slab model of the orthorhombic Pca21 ZrO2 (010) surface (free-standing, 6 cation layers), polarization along c, H2O adsorbed on both sides, 3 per side per 27 Å² surface cell / HSE06 on r²SCAN+rVV10 geometries (remark: not checked against measurements; the bare film is only metastable; some molecules are loosely bound and turn easily; sensitive to the arrangement of H) / shift in bulk-based ionization potential from the bare-slab value (averaged over both surfaces) -1.24 eV